r2SCAN+U gives VMnTl2F6 (space group #225) a valence-band effective DOS at 300 K of 4.5e+21 cm^-3, an energy separation to the next valence band of the same spin of 0.00 eV and a magnitude of the VBM offset between spin channels of 2.13 eV.
r2SCAN meta-GGA gives PuPaMgO6 (space group #163) a valence-band effective DOS at 300 K of 2e+20 cm^-3, an energy separation to the next valence band of the same spin of 0.00 eV and a magnitude of the VBM offset between spin channels of 0.37 eV.
r2SCAN+rVV10 gives BiYbCl6 (space group #5) a valence-band effective DOS at 300 K of 5.2e+20 cm^-3 and an energy separation to the next valence band of the same spin of 0.02 eV.
r2SCAN+U gives Fe2NaO3 (space group #11) a valence-band effective DOS at 300 K of 3e+20 cm^-3, an energy separation to the next valence band of the same spin of 0.25 eV and a magnitude of the VBM offset between spin channels of 0.98 eV.